{"compound": "dilute Cu in Rh (770 °C)", "method": "PBEsol", "exchange barrier Eex [eV]": 0.974, "attempt frequency [THz]": 3.14}
{"compound": "dilute Tl in Ir (800 °C)", "method": "LDA", "exchange barrier Eex [eV]": 0.557, "attempt frequency [THz]": 2.12, "impurity diffusion activation energy [eV]": 3.67, "log10 of the solute diffusion coefficient in cm²/s": -20.01}